Calculated properties

AbC BaC-stacked ZrSSe on ZrSe<sub>2</sub>, with ZrSSe ordered Se-Zr-S from the bottom, site letters run upward, cations lowercase and anions uppercase, layers constrained to equal in-plane lattice constants | rev-vdW-DF2 with spin-orbit coupling (remark: not checked against measurements; rough, as the gap is nearly or fully closed) | zone-center VBM energy with the top-side vacuum level set to zero: -5.561 eV | layer-resolved VBM weight (layer 1, numbered bottom to top): 98 % | layer-resolved VBM weight (layer 2, numbered bottom to top): 2 % | CBM energy at the M point referenced to the top-surface vacuum level: -5.411 eV | layer-resolved CBM weight (layer 1, numbered bottom to top): 99 % | layer-resolved CBM weight (layer 2, numbered bottom to top): 1 %
SiH2I2 adsorbed on Ru/Si-terminated CsCl-type RuSi(110) precovered with 2.1 tmm per nm², 0.97 nm² cell, tmm: trimethylenemethane | rev-vdW-DF2 (remark: this method missed its lab check on clean surfaces; the surface itself rearranges; the layer rearranges into a higher form than its reference, and a lower one may exist; it may split as it lands) | adsorbate binding energy (negative = attractive): -1.38 eV | shift in adsorption energy vs. the clean surface (positive if weaker): 0.51 eV
diamond (Fd-3m) with Sn on 1.56% of the C sites (2.8×10²¹ cm⁻³), periodic array of neutral dopants, at the undoped r2SCAN lattice, no spin-orbit coupling | TASK on r²SCAN geometries (remark: not checked against measurements) | number of free carriers per dopant atom in the host bands: 0.00
H<sub>2</sub>O + SiF(OH)(GeH<sub>3</sub>)<sub>2</sub> reaction yielding SiF(OH)<sub>2</sub>(GeH<sub>3</sub>) + GeH<sub>4</sub> in water, undissociated solutes at 1 mol L⁻¹ in pure water, no explicit solvent molecules | ωB97M-V/C-PCM//B3LYP-D4 (remark: checked against only a few measurements) | ΔG at 25 °C: -117.0 kJ mol⁻¹
gaseous TeF3, name: tellurium trifluoride | binary-encounter-Bethe (BEB) theory on G0W0 levels//ωB97X-D3(BJ) (remark: not checked against measurements) | Maxwellian EII rate coefficient at kT_e = 2 eV: 6.4e-17 m³/s | Maxwellian EII rate coefficient at kT_e = 3 eV: 7e-16 m³/s | Maxwellian EII rate coefficient at kT_e = 5 eV: 5.9e-15 m³/s | Maxwellian EII rate coefficient at kT_e = 10 eV: 3.9e-14 m³/s
ordered AlSb<sub>0.5</sub>As<sub>0.5</sub> (P-4m2), tin incorporated on the antimony sublattice, atomically ordered alloy | DD-RSH-CAM (remark: this method missed its lab check on levels) | E<sub>ZPL</sub> (electron capture, initial charge 0): 0.83 eV | reorganization energy for electron capture by the q = 0 defect: 0.26 eV | average vibrational quantum for electron capture by a centre of charge 0: 35 meV | lower limit of the Huang-Rhys parameter for electron capture at q = 0: 7.4 | classical barrier for nonradiative electron capture in the 0 charge state: 0.32 eV | peak photon energy emitted if electron capture by the 0 charge state is radiative: 0.57 eV
otherwise hydrogen-covered silicon (110) face, band of the bend of SiH bonded to three Si (8 modes per cell) beside the reacting site before the step GaCl3(g) → GaCl2* + Cl* (at two bonded surface atoms (bare Si and bare Si)), 1.3 nm² surface cell | DFT-PBEsol (remark: not checked against measurements; rough, from few k-points) | I<sub>IR</sub> per cell (in-plane, x + y): 2200 km/mol
amorphous In-Ga oxide (In:Ga = 1:1), In atom (bonded to 6 O at 2.10 to 2.24 Å), defect-free, quenched sample 8 | DFT-r2SCAN (remark: such values missed their lab check, which had only other elements; a learned potential made the glass) | C_Q(¹¹⁵In): -103 MHz | quadrupole asymmetry parameter η: 0.08
bare Al(111), Mo atom (bonded to 5 Cl, and to Al of the surface) of intact adsorbed MoCl5, coverage 0.91 per nm² | PBEsol ΔSCF on r²SCAN+rVV10 geometries (remark: not checked against measurements; may be in another magnetic state; less sure for a transition metal in a compound) | Mo 3d5/2 core-level shift vs. Mo bonded to 6 C in gaseous molybdenum hexacarbonyl (adsorbate-free surface work function added): -2.95 eV
α-cristobalite SiO<sub>2</sub>(101) slab bearing 4.9 single silanols (≡Si-OH) per square nanometer of surface, band of the O-H stretch of hydrogen-bonded OH bonded to Si (the lower in wavenumber of 2 such; one mode per cell) at the reacting site after the step O-SiMe3* + SiH(NMe2)3 → O-SiH(NMe2)2* + SiMe3(NMe2) (earlier: SiMe3(NMe2) binds at O-H and loses NMe2 as HNMe2), 1.6 nm² surface cell | r²SCAN+rVV10 (remark: such values missed their lab check in r2SCAN+rVV10; the product may have lower forms) | harmonic frequency ω: 2756 cm-1 | harmonic wavenumber after deuteration (H → D): 2026 cm-1
bare RuAl(110), ordered monolayer of the amine C18H39N (R-NH2 → RNH2*, R = octadecyl), 3.99 molecules per nm², 1 per cell | optB88-vdW on rev-vdW-DF2 geometries (remark: not checked against measurements; r2SCAN+rVV10's magnetism here may be an artefact) | ΔE<sub>rxn</sub> per molecule (vs uncoated surface + gas, negative if favourable): -3.11 eV
ZnTe (F-43m), In on Zn's site, charge +1, no free-carrier scattering | PBEsol (partly with r²SCAN force constants) + T-matrix and Boltzmann transport (remark: the same calculation in r2SCAN missed its lab check on dopants that give free carriers; the defect's scattering is probably a little low; the change in the bonds probably reaches beyond the atoms calculated) | lattice thermal conductivity (LTC) with 1 × 10^17 defects/cm^3 at T = 300 K: 21.6 W/m·K | lattice thermal conductivity at 300 K for a defect concentration of 1 × 10¹⁸ cm⁻³: 21.6 W/m·K | 300 K lattice thermal conductivity at a defect density of 1E19 cm-3: 21.2 W/m·K | lattice thermal conductivity at 300 K for a defect concentration of 1 × 10²⁰ cm⁻³: 18.1 W/m·K | lattice thermal conductivity at 300 K for a defect concentration of 1 × 10²¹ cm⁻³: 9.44 W/m·K